First-principles data

At the HSE06 level, P substituting for Se (next to 6 La) in La4YSe5 in I4/mmm (1 in 25) shows a N(E) within ~0.4 eV of EF of 0.432 states/eV per atom.

At the r2SCAN level, P substituting for Sn in orthorhombic Nb2FePtSn2 in Fdd2 (substitution level 1/8) shows a substitution energy of 0.22 eV.

At the r2SCAN level, Ba5Ag2Sn in Fmmm shows an a of 12.79 angstrom, a lattice constant b of 12.82 angstrom and a c-axis lattice parameter of 16.04 angstrom.

According to MACE-MPA-0 (machine-learned potential), NbCrW2Os12 in P3m1 has a bulk modulus B0 of 371 GPa.

According to PBEsol, trigonal TaCrGaC(11-20) surface in P-3m1 (7.5 Å thick film) has a total magnetic moment per atom of 0.20 μ_B/atom.

At the AM05 level, orthorhombic Ca2YAu2AgIn3(010) surface in Amm2 (13.5 Å thick film) (remark: doubtful: it includes the strain energy of another functional's geometry) shows an E_surf of 1.08 J m-2.

According to r2SCAN, monoclinic CaMnCl4 in P2/m has a maximum spin magnetic moment on a single atom of 4.582 Bohr magnetons.

At the r2SCAN level, Zn substituting for Cu in ScCuSnS3 in P21/m (1 in 6) shows an a of 3.844 angstrom, a lattice constant b of 9.809 angstrom, a c-axis lattice parameter of 6.718 angstrom, a mean dopant–neighbour distance over the 4 closest atoms of 2.318 angstrom and a relative change in mean atomic volume of 1.333 %.

At the HSE06 level, neutral antisite Bi on the P sublattice in monoclinic Bi3PS3 in P21/m (28 atoms/cell) shows a computed maximum gap around the Fermi energy of 0.832 eV and a computed energy of the lowest unoccupied state relative to the highest occupied state of 0.832 eV.

According to PBEsol, hexagonal Co2PdNi in P-6m2 has a N(E) within ~0.2 eV of EF of 1.117 states/eV per atom, a spin polarization ratio near the Fermi energy of -68.42 %, a shear modulus (VRH average) of 89.99 GPa, a Hill Young's modulus EH of 237.8 GPa, an elastic stiffness constant C11 of 362.0 GPa and an elastic stiffness constant C12 of 166.7 GPa.

At the PBEsol level, tetragonal LaScVAsO8 in I-4m2 shows a strong-absorption onset (α = 10 μm⁻¹) of 3.730 eV, a 589 nm reflectivity of 14.13 %, a refractive index at 589 nm of 2.205, a k at 589 nm of 0.000, a refractive index at 193 nm of 2.209 and a k at 193 nm of 1.286.

At the PBEsol level, In substituting for Ga (9-fold site) in SrAu6Ga4 in P-6m2 (1 in 12) shows a substitution energy of 0.24 eV.

According to r2SCAN, Sn substituting for Li in ilmenite-type LiNbO3 in R-3 (1 in 8) has a total spin magnetic moment of the cell of 1 Bohr magnetons and a maximum spin magnetic moment on a single atom of 0.340 Bohr magnetons.

According to optB88-vdW, monoclinic Mg2Si3O8(110) surface in C2/m (9.4 Å thick film) (remark: doubtful: it includes the strain energy of another functional's geometry) has an E_surf of 1.42 J m-2.

According to PBEsol, the (001) surface of SrCa2Te3 in Immm (20.4 Å film) has an E_vac − E_VBM of 4.39 eV.

At the mBEEF level, the (010) surface of InAl3P4 in Cm (3.9 Å film) shows an E_vac − E_VBM of 6.31 eV.

At the MS1 level, tetragonal Mg2Au3Bi in P4/mmm (remark: doubtful: it includes the strain energy of another functional's geometry) shows an E_f of -0.43 eV per atom.

According to PBEsol, neutral antisite As on the Be sublattice in tetragonal SrBeAsH in P4/nmm (32-atom supercell, elemental reference states) has a defect formation enthalpy ΔHf of 2.97 eV.

According to r2SCAN, hexagonal TiTaAl in P63/mmc has a volume per atom of 16.6 Å³/atom.

At the r²SCAN+SOC level, the (100) surface of ZrCuGeAs in P4/nmm (5.5 Å film) shows an electron work function of 4.62 eV.

At the HSE06 level, a neutral Al interstitial in In3AlP2As2 in P3m1 (32-atom cell) shows a computed maximum gap around the Fermi energy of 0.318 eV and a computed energy of the lowest unoccupied state relative to the highest occupied state of 0.000 eV.

At the MACE-MPA-0 (machine-learned potential) level, hexagonal Co3PtNi3(0001) surface in P63/m (10.2 Å thick film) shows an E_surf of 1.97 J m-2.

According to PBEsol, orthorhombic HfSnGeSiO8 in Imm2 has a mean interatomic distance between germanium and its 6 nearest neighbouring atoms of 1.930 angstrom.

According to PBEsol, hexagonal Fr3As in P63/mmc has an E_f of -0.20 eV per atom.